Computed values

Formula & Case & Theory & Remark & Result \\
\hline
conversion of adsorbed N$_{2}$O to adsorbed NO plus adsorbed nitrogen on Ru(0001) covered beforehand by 1.3 hfac per nm² & 1.59 nm² cell, hfac: hexafluoroacetylacetonate & harmonic transition-state theory on r2SCAN+rVV10//rev-vdW-DF2 & the same calculation in rev-vdW-DF2 missed its lab check on clean surfaces' barriers & log10(k$_{1}$/s⁻¹), forward step, T = 200 °C 11.4; log10(k$_{1}$/s⁻¹), forward step, T = 300 °C 11.7; log10(k$_{1}$/s⁻¹), forward step, T = 400 °C 11.9; log10 of the backward rate constant in site⁻¹ s⁻¹ at 300 °C and unit coverages -9.1; log10 of the reactive sticking coefficient at 300 °C, neglecting site blocking by the layer 0.0 \\
elementary step CHCCCHCHO* + O* → CHCCCHCO* + OH* on Ir(100) & - & harmonic transition-state theory on r2SCAN+rVV10//rev-vdW-DF2 & the same calculation in rev-vdW-DF2 missed its lab check on barriers & log10(k$_{f}$/s⁻¹) at 200 °C, per site at unit coverages 2.4; log10(k$_{f}$/s⁻¹) at 300 °C, per site at unit coverages 4.2; log10(k$_{f}$/s⁻¹) at 400 °C, per site at unit coverages 5.6 \\
the reaction CO* → C* + O* on Rh(100) & - & harmonic transition-state theory on RPBE//rev-vdW-DF2 & - & log10(k$_{1}$/s⁻¹), forward step, T = 200 °C -11.9; log10(k$_{1}$/s⁻¹), forward step, T = 300 °C -7.7; log10(k$_{1}$/s⁻¹), forward step, T = 400 °C -4.8; log10 of the backward rate constant in site⁻¹ s⁻¹ at 300 °C and unit coverages -2.0; common logarithm of the reaction probability per molecule striking the surface from the gas at 300 °C -9.4 \\
elementary step HCHO* + * → HCO* + H* on NiAl(100) with Al termination & - & harmonic transition-state theory on optB88-vdW//rev-vdW-DF2 & the same calculation in rev-vdW-DF2 missed its lab check on barriers & log10(k$_{1}$/s⁻¹), forward step, T = 200 °C 6.1; log10(k$_{1}$/s⁻¹), forward step, T = 300 °C 7.4; log10(k$_{1}$/s⁻¹), forward step, T = 400 °C 8.3; log10 of the backward rate constant in site⁻¹ s⁻¹ at 300 °C and unit coverages 3.1; common logarithm of the reaction probability per molecule striking the surface from the gas at 300 °C 0.0 \\